DFT results

Compound; Space group; Case; Method; Remark; Result
L12 TiPt3; No. 221; -; BEEF-vdW; -; density of states N(E) averaged over approximately E_F ± 0.4 eV 0.820 states/eV per atom
CsPO2H2; Pnma; Si substituting for P, 1 in 8; HSE06 hybrid DFT; -; "calculated largest gap near E_F 4.802 eV; calculated highest occupied to lowest unoccupied eigenvalue gap 1.642 eV; total spin moment m_s of the cell 1 Bohr magnetons; largest single-site spin moment (m_max) 0.253 Bohr magnetons"
4H-SiC; -; Si-site Nb (site 1 of 2), 1 out of 16; DFT-LDA; doubtful; "total spin moment m_s of the cell 0.377 Bohr magnetons; largest single-site spin moment (m_max) 0.193 Bohr magnetons"
Mg-La-Zn-In compound MgLaZn2In; No. 119; -; DFT (PBEsol); -; density of states N(E) averaged over approximately E_F ± 0.4 eV 0.568 states/eV per atom
Nb4InC2Se; P-6m2; N substituting for C, 12.5% N; LAK; -; density of states N(E) averaged over approximately E_F ± 0.4 eV 0.432 states/eV per atom
lithium calcium arsenide (LiCaAs); No. 62; (001) slab, 7.8 Å thick layer; HISS; -; ionization energy 3.08 eV
SrInClBr2; No. 11; neutral In on the Br site (4-fold site), 30-atom supercell; HSE06 hybrid DFT; doubtful: the cell, or its vacuum, may be too small for this result; "average outward breathing displacement of the defect's nearest neighbours 0.275 Å; largest displacement magnitude among host-lattice atoms 2.260 Å"
CaH4SeO6; No. 15; neutral H vacancy (site 1 of 2), 24-atom supercell; DFT (PBEsol); -; total spin moment m_s of the cell 1 Bohr magnetons